Computed values

- Sb2SiTe4 [R-3m, No. 166]: r2SCAN+rVV10 (remark: has imaginary modes; without LO-TO splitting) top zone-centre optical mode 231 cm⁻¹
- rubidium holmium oxide (RbHoO2) [R-3m, No. 166], T = 300 K: DFT-r2SCAN frequency ω at which the normalized cumulative κ_L reaches 50% 84 cm⁻¹, frequency ω at which the normalized cumulative κ_L reaches 90% 156 cm⁻¹
- YOF [Pnma], at 300 K: DFT-r2SCAN phononic part of the thermal conductivity 8.1 W/m·K, isotopically pure lattice thermal conductivity 8.1 W/m·K, phonon thermal conductivity for a grain size of 100 nm 6.0 W/m·K, phonon thermal diffusivity D_ph 3.3 mm²/s, constant-volume volumetric heat capacity ρc_v 2.50 MJ/(m³ K), anharmonic phonon linewidth as a percentage of phonon frequency (weighted by heat capacity) 2.2
- potassium gadolinium telluride (KGdTe2) [R-3m, No. 166], T = 300 K: r2SCAN+rVV10 phonon frequency below which 50% of the heat is carried for a grain size of 100 nm 55 cm⁻¹, phonon frequency below which 90% of the heat is carried for a grain size of 100 nm 110 cm⁻¹
- Cu3NbTe3Se [R3m, No. 160]: r2SCAN with spin–orbit coupling (remark: The undoped crystal's own electrons and holes change the coefficient by 10 μV/K or more up to 10¹⁸ per cm³ at 900 K, and the second set's often at heavier doping and lower temperature too. Those values hang on the gap, and on giving electrons and holes the same relaxation time. r2SCAN usually makes a gap too narrow. HSE06 gives these bands a gap of 1.40 eV) intrinsic electron or hole concentration at 600 K 5.8e+15 per cm³, intrinsic electron or hole concentration at 900 K 3.2e+17 per cm³
- BaAg2GeSe2S2 [C2]: r2SCAN+rVV10 and r2SCAN hole Fröhlich coupling constant 1.35, hole-polaron binding energy E_b 25 meV, m* (hole polaron) 0.55 m_0, average ħω_LO 18 meV
- cesium gold titanium telluride (Cs2Au2TiTe4) [C222, No. 21], T = 300 K: r2SCAN+rVV10 phononic part of the thermal conductivity 0.46 W/m·K, isotopically pure lattice thermal conductivity 0.47 W/m·K, phonon thermal conductivity for a grain size of 100 nm 0.34 W/m·K, phonon thermal diffusivity D_ph 0.39 mm²/s, constant-volume volumetric heat capacity ρc_v 1.19 MJ/(m³ K), anharmonic phonon linewidth as a percentage of phonon frequency (weighted by heat capacity) 5.6
- barium hafnium oxide (Ba3Hf2O7) [I4/mmm, No. 139]: DFT-r2SCAN position of the strongest Raman peak 202 cm⁻¹, integrated intensity of the strongest Raman line as a percentage of the total 24, scattering efficiency of the strongest Raman line 25 ×10⁻⁹ per cm per sr, Raman scattering efficiency dS/dΩ summed over all modes 100 ×10⁻⁹ per cm per sr, isotropic average of the electronic dielectric tensor 4.16
- PdRhF6 [P21/c]: DFT-HSE06 ion-clamped dielectric constant 4.83, real part of the refractive index 2.20, refractive index anisotropy (Δn) 0.226, reflectance R (hν < E_g) 0.140, optical polarizability 13.4 Å³ per formula unit
- ordered Sc2Se2.5S0.5 [C2/m, No. 12], T = 600 K: DFT-r2SCAN a-axis lattice thermal conductivity 1.6 W/m·K, κ_L along b 2.7 W/m·K, lattice thermal conductivity κ_l in the c direction 1.1 W/m·K
- thorium selenide (ThSe2) [Pnma, No. 62]: r2SCAN+rVV10 F_vib including zero-point energy at 50 K 22 meV atom⁻¹, F_vib including zero-point energy at 100 K 16 meV atom⁻¹, F_vib including zero-point energy at 200 K -9 meV atom⁻¹, F_vib including zero-point energy at 298 K -45 meV atom⁻¹, F_vib including zero-point energy at 600 K -202 meV atom⁻¹, F_vib including zero-point energy at 1000 K -469 meV atom⁻¹
- K4CoO4 [P42/nmc]: r2SCAN+U ΔE_f -1.43 eV atom⁻¹